First-principles data

| Crystal | Space group | Case | Theory | Remark | Surface energy γ [J m-2] |
|---|---|---|---|---|---|
| eta2-CuAl | - | (010) facet, 6.0-Å-thick slab | r2SCAN | - | 1.42 |
| ordered Mg0.6Zn0.4O | Immm, orthorhombic | (010) facet, 4.3-Å-thick slab | PBE+D3(BJ) | doubtful: it includes the strain energy of another functional's geometry | 1.19 |
| θ-tantalum mononitride | - | (11-20) facet, 7.3-Å-thick slab | r2SCAN | doubtful: it includes the strain energy of another functional's geometry | 3.45 |
| NiFeB | Fmmm, orthorhombic | (110) facet, 5.3-Å-thick slab | PET-OMat-S (machine-learned potential) | - | 2.40 |
| Ni9Fe2Mn | P-3m1, trigonal | (0001) facet, 6.1-Å-thick slab | PBEsol | - | 2.45 |
| Ta2GeTe | Imm2 | (010) surface, 5.4 Å film | PBE | doubtful: it includes the strain energy of another functional's geometry | 1.68 |
| NiPd3 | C2/c, monoclinic | (001) facet, 6.6-Å-thick slab | EAM (force field) | - | 1.52 |
| SnInPd | P3m1, trigonal | (11-20) facet, 3.4-Å-thick slab | PBE | - | 0.61 |